Computed values

| formula | symmetry | system | functional | remark | computed optical gap [eV] | experimental value |
|---|---|---|---|---|---|---|
| rock-salt SrSe | Fm-3m | on the r2SCAN+rVV10 structure | r2SCAN+rVV10 with independent particles and G0W0's gap, where absorption reaches 1 per μm | by direct transitions alone, 0.64 eV above the indirect gap | 4.65 | optical gap = 3.73 eV (NaCl type, 300 K, absorption edge) |
| Cs2AgVS4 | #70 | structure relaxed with r2SCAN+rVV10 | r2SCAN+rVV10 with independent particles and HSE06's gap, where absorption reaches 1 per μm | by direct transitions alone, 0.20 eV above the indirect gap | 2.61 | - |
| argyrodite Ag8GeS6 | - | structure relaxed at the r²SCAN level | G0W0 and the Wannier-Mott model, for the lowest exciton, which may be dark or indirect | with the binding by the Wannier–Mott model | 1.47 | band gap = 1.39 eV (single crystal, photocurrent quantum yield spectra) |